Calculated properties

At the an optimally tuned hybrid with spin-orbit coupling level, MgGa2SiN4 (I-42m) shows a calculated band gap of 4.76 eV.